Calculations on the reaction Si-N + HCl → Si-Cl + H-N of one molecule with one Si-N bond in Si3N4 in non-crystalline form (at one 1.66 Å bond picked for a low product, with the attacked Si bonded to 4 N, and the leaving N to 3 Si at angles of 113° and 121° to the bond, in the product) with r2SCAN+rVV10 (remark: a learned potential made the glass; other bonds change too; the molecule splits at another bond first; the attacked bond doesn't fully break) yield a d(Si–N) between the attacked and leaving atoms of 1.77 angstrom, an internuclear distance r between the attacked silicon and the chlorine of the attacking molecule of 2.08 angstrom, a separation of the migrating hydrogen from the molecule-derived chlorine of 2.21 angstrom and a N···H distance (leaving atom to transferred atom) of 1.03 angstrom.

Calculations on the reaction O-AlMe2* + OH → O-AlMe(OH)* + Me (ligand's substitution by a radical; following O-H* + AlMe3 → O-AlMe2* + CH4; the grafted Al is bonded to one O and one OH of the surface) on α-cristobalite SiO2(101) surface with 4.9 single silanol groups/nm² (simulation cell of area 1.63 nm²) with r2SCAN+rVV10 (remark: not checked against measurements) yield an overall reaction energy ΔE (isolated reactants → isolated products) of -2.36 eV, a ΔE from infinitely separated reactants to infinitely separated products for the best of the sites tested of -2.49 eV, an E(adsorbed products before desorption) − E(separated reactants) of -2.55 eV and an energy cost of releasing the product molecule from the surface into the gas phase of 0.20 eV.

Calculations on F–H bond scission of HF* to F* + H* over the Si termination of TaSi2(10-12) with optB88-vdW//rev-vdW-DF2 (remark: the same calculation in rev-vdW-DF2 missed its lab check) yield an activation energy (Ea) relative to the adsorbed reactant state of 0.16 eV and a transition-state level on the energy profile, with the gas-phase reactant as zero of -0.08 eV.

With hybrid DFT (HSE06), we obtain for interstitial Ag in monoclinic HfO2 (P21/c) (spin-polarized, total moment 1 μB at charge state +2 and 0 μB at charge state +1) (remark: one vibration describes it poorly; the host also self-traps holes; such barriers missed their lab check, and real ones can be far lower) an Eb,p (classical, CC diagram, q = +1 before capture) of 0.00 eV and a Marcus barrier for hole capture in charge state +1 of 0.00 eV.

Calculations on Co(CH3)Cl/Co(0001) with rev-vdW-DF2 yield a net QTAIM charge on the adsorbate of -0.42 e, a work function shift on adsorption at 1 adsorbate per 0.85 nm² of -0.36 eV and a highest unscaled harmonic adsorbate frequency ω_max of 2979 1/cm.

With RPBE//r2SCAN+rVV10, we obtain for the reaction BH3(g) → BH2* + H* (dissociative adsorption) at the two atoms of one dimer (bare Ge and bare Ge) on clean Ge0.875Sn0.125(001)-(2×1) strained to Ge (−1.9%) (surface supercell of 2.56 nm²) (remark: r2SCAN+rVV10 missed its lab check on barriers; one random arrangement of the alloy; other bonds change too) a ΔE‡_rev of 0.15 eV.

Calculations on SiH3Cl adsorbed at the (011) face of IrSi with Si termination (axis convention b < a < c) with detailed balance with unit sticking on rev-vdW-DF2 (remark: this method missed its lab check on binding energies; some starts fell apart, so it may be short-lived) yield a lg(k_des/s⁻¹) at T = 200 °C of 11.3, a lg(k_des/s⁻¹) at T = 300 °C of 11.9 and a lg(k_des/s⁻¹) at T = 400 °C of 12.2.

Calculations on the reaction HCOOH* → HCO* + OH* on Ru(0001) precovered with 1.9 (EtCp) per nm² (A = 1.59 nm²) with rev-vdW-DF2 (remark: this method missed its lab check on clean surfaces' barriers; any barrier to entering the layer is left out) yield a transition-state level on the energy profile, with the gas-phase reactant as zero of -0.51 eV.

With ωB97M-V/SMD//B3LYP-D4, we obtain for the aqueous cleavage of the Ga-O bond of Ga(OH)2(H2O)-OSn(OH)3 (a cluster model of an oxide of In, Ga, Zn or Sn, such as IGZO or ITO) by water (3 extra explicit H2O, pure water, hydrolysis reaction) (remark: this method missed its lab check; includes the metal's uptake of water; the metal may hold too few waters; forms with a further bridge, which can be much lower, were left out) a G_rel of the reactant complex (RC) at 25 °C, with the infinitely separated reactants set to zero of -44.2 kJ mol⁻¹, a Gibbs energy of activation Δ‡G from separated reactants (gallium–oxygen bond cleavage, T = 25 °C) of -15.5 kJ mol⁻¹ and a ΔG(separated reactants → product complex) at 25 °C of -36.7 kJ mol⁻¹.

With HSE06 on r2SCAN+rVV10 geometries, we obtain for a free-standing (010)-cut slab of Pbca TiO2 (brookite) containing 3 layers of metal atoms (Miller indices referred to a 9.2 × 5.4 × 5.1 Å cell, clean surface) (remark: not checked against measurements; the k-mesh can miss a band edge) an energy from the valence band maximum to the vacuum level (average of both surfaces) of 8.57 eV, an electron affinity averaged over both surfaces of 3.84 eV and a calculated Eg (counting any surface states) of 4.73 eV.

Calculations on the gas-phase dissociative electron attachment e⁻ + TaCl3(OiPr) → TaCl3⁻ + OiPr with r2SCAN-D4//ωB97X-D3(BJ) (remark: not checked against measurements; a ground state's spin is unsure) yield a 0 K thermochemical limit for the reaction of 3.29 eV.

Calculations on the reaction AlCl3(g) → AlCl2* + Cl* (dissociative adsorption) at two neighbouring top atoms (bare C and bare C) on otherwise H-covered 4H-SiC(000-1) (surface supercell of 0.98 nm²) with r2SCAN+rVV10 yield a ZPE correction to the adsorption energy of the unreacted adsorbed state of 0.05 eV.